## NiAs-type chromium monotelluride
DFT-r2SCAN results
volumetric mass density: 6.279 g/cm^3
average nearest-neighbor distance: 2.876 Å
cell parameter a: 4.127 Å
cell length c: 6.439 Å
average distance from the Te site to its 6 nearest neighbors: 2.876 Å
measured: a = 3.981, c = 6.211 Å (NiAs type)

## Cs2NaInBr4 (P2/m)
DFT-HSE06 results
volumetric mass density: 3.713 g/cm^3
average nearest-neighbor distance: 3.303 Å
cell parameter a: 8.411 Å
b lattice parameter: 4.841 Å
cell length c: 8.404 Å
angle between the a and c axes of the conventional cell: 109.0 deg

## rhombohedral C4 Cd3 N8 Sr1 (R-3m)
DFT-r2SCAN results
volumetric mass density: 4.296 g/cm^3
average nearest-neighbor distance: 1.530 Å
cell parameter a: 7.300 Å
cell length c: 14.70 Å
avg. distance from Cd to its 6 NNs: 2.400 Å
avg. distance from Sr to its 6 NNs: 2.557 Å

## orthorhombic Ca1 Cr1 O1 Se1 (Pmn2_1)
DFT-PBEsol results
volumetric mass density: 4.355 g/cm^3
average nearest-neighbor distance: 2.111 Å
cell parameter a: 3.733 Å
b lattice parameter: 6.384 Å
cell length c: 11.97 Å
average distance from the Se site to its 3 nearest neighbors: 2.456 Å

## Zr3Ta2Al (Cmmm)
DFT-r2SCAN results
volumetric mass density: 9.070 g/cm^3
average nearest-neighbor distance: 2.973 Å
cell parameter a: 4.438 Å
b lattice parameter: 13.85 Å
cell length c: 3.948 Å
avg. distance from Ta to its 8 NNs: 3.001 Å

## orthorhombic Hf3 Ir4 Ti1 Y2 (C222)
DFT-r2SCAN results
volumetric mass density: 12.07 g/cm^3
average nearest-neighbor distance: 2.724 Å
cell parameter a: 6.210 Å
b lattice parameter: 10.90 Å
cell length c: 6.221 Å
avg. distance from Ti to its 4 NNs: 2.595 Å

## rhombohedral As1 Mg2 O6 Sb1 (R-3)
DFT-r2SCAN results
volumetric mass density: 4.829 g/cm^3
average nearest-neighbor distance: 2.022 Å
cell parameter a: 5.262 Å
cell length c: 14.68 Å
average distance from the As site to its 6 nearest neighbors: 2.159 Å

## tetragonal Al5 Rh1 Y1 (P4/mmm)
DFT-r2SCAN results
volumetric mass density: 4.313 g/cm^3
average nearest-neighbor distance: 2.658 Å
cell parameter a: 4.268 Å
cell length c: 6.905 Å
average distance from the Rh site to its 8 nearest neighbors: 2.520 Å

## orthorhombic ordered AlAs0.5P0.5 (C222)
DFT-r2SCAN results
volumetric mass density: 3.062 g/cm^3
average nearest-neighbor distance: 2.397 Å
cell parameter a: 5.578 Å
b lattice parameter: 16.72 Å
cell length c: 5.577 Å
average distance from the P site to its 4 nearest neighbors: 2.382 Å

## monoclinic Ag2 Bi2 Na3 Rb1 (Pm)
DFT-r2SCAN results
volumetric mass density: 5.307 g/cm^3
average nearest-neighbor distance: 3.081 Å
cell parameter a: 6.053 Å
b lattice parameter: 5.885 Å
cell length c: 7.060 Å
angle between the a and c axes of the conventional cell: 101.3 deg

## monoclinic AlTaO4 (aluminum tantalate) (C2/c)
DFT-PBEsol results
volumetric mass density: 8.008 g/cm^3
average nearest-neighbor distance: 1.846 Å
cell parameter a: 6.346 Å
b lattice parameter: 10.01 Å
cell length c: 4.708 Å
angle between the a and c axes of the conventional cell: 131.1 deg
measured: AlTaO4 (alumotantite, Pbcn): density 7.47 g/cm³

## tetragonal Cd2 Ga1 K1 Se4 (I-4)
DFT-r2SCAN results
volumetric mass density: 4.476 g/cm^3
average nearest-neighbor distance: 2.572 Å
cell parameter a: 6.142 Å
cell length c: 12.78 Å
average distance from the K site to its 4 nearest neighbors: 3.030 Å

## monoclinic C6 Cr1 Nb2 Ta1 V2 (C2)
DFT-PBEsol results
remark: not the ground state
volumetric mass density: 8.291 g/cm^3
average nearest-neighbor distance: 2.088 Å
cell parameter a: 5.265 Å
b lattice parameter: 9.123 Å
cell length c: 5.247 Å
angle between the a and c axes of the conventional cell: 109.6 deg

## hexagonal C2 Si1 Zr1 (P6_3mc)
DFT-r2SCAN results
volumetric mass density: 4.444 g/cm^3
average nearest-neighbor distance: 1.954 Å
cell parameter a: 3.374 Å
cell length c: 10.87 Å
average distance from the Zr site to its 4 nearest neighbors: 2.144 Å

## BaNiSe3 (P63/mmc)
DFT-PBEsol results
volumetric mass density: 6.270 g/cm^3
average nearest-neighbor distance: 2.591 Å
cell length c: 6.147 Å
average distance from the Se site to its 2 nearest neighbors: 2.418 Å

## Cu2GaAlTe4 (I-4)
DFT-r2SCAN results
volumetric mass density: 5.569 g/cm^3
average nearest-neighbor distance: 2.593 Å
cell parameter a: 6.038 Å
cell length c: 12.01 Å
average distance from the Te site to its 4 nearest neighbors: 2.610 Å

## trigonal Na1 Sc1 Te2 (P-3m1)
DFT-r2SCAN results
volumetric mass density: 4.614 g/cm^3
average nearest-neighbor distance: 3.019 Å
cell parameter a: 4.217 Å
cell length c: 7.550 Å
average distance from the Na site to its 6 nearest neighbors: 3.219 Å

## hexagonal Ni1 P1 Ti1 (P6_3/mmc)
DFT-r2SCAN results
volumetric mass density: 5.807 g/cm^3
average nearest-neighbor distance: 2.312 Å
cell parameter a: 3.660 Å
cell length c: 6.779 Å
average distance from the Ti site to its 12 nearest neighbors: 2.709 Å

## monoclinic Ag1 Al4 Co4 Cu1 (Pm)
DFT-PBEsol results
volumetric mass density: 6.827 g/cm^3
average nearest-neighbor distance: 2.472 Å
cell parameter a: 4.638 Å
b lattice parameter: 2.697 Å
cell length c: 10.12 Å
angle between the a and c axes of the conventional cell: 98.02 deg

## orthorhombic As4 Mg3 Na2 Rb2 Zn1 (Fmm2)
DFT-HSE06 results
volumetric mass density: 3.399 g/cm^3
average nearest-neighbor distance: 2.863 Å
cell parameter a: 8.785 Å
b lattice parameter: 8.854 Å
cell length c: 16.45 Å
avg. distance from Mg to its 4 NNs: 2.689 Å

## tetragonal Pd1 Pt1 Si4 (P4/mmm)
DFT-PBEsol results
volumetric mass density: 7.208 g/cm^3
average nearest-neighbor distance: 2.488 Å
cell parameter a: 4.096 Å
cell length c: 5.683 Å
average distance from the Si site to its 4 nearest neighbors: 2.493 Å

## trigonal ordered PbGe0.5Sn0.5 (P3m1)
DFT-r2SCAN results
volumetric mass density: 7.136 g/cm^3
average nearest-neighbor distance: 2.790 Å
cell parameter a: 4.614 Å
cell length c: 15.29 Å
average distance from the Pb site to its 4 nearest neighbors: 2.855 Å

## MgZn3S2Se2 (Fmm2)
DFT-r2SCAN results
volumetric mass density: 4.192 g/cm^3
average nearest-neighbor distance: 2.389 Å
cell parameter a: 7.899 Å
b lattice parameter: 7.942 Å
cell length c: 11.18 Å
average distance from the Zn site to its 4 nearest neighbors: 2.401 Å

## monoclinic Ge4 Mn1 Ti7 (C2/m)
DFT-PBEsol results
volumetric mass density: 6.231 g/cm^3
average nearest-neighbor distance: 2.552 Å
cell parameter a: 5.081 Å
b lattice parameter: 14.09 Å
cell length c: 5.087 Å
angle between the a and c axes of the conventional cell: 95.16 deg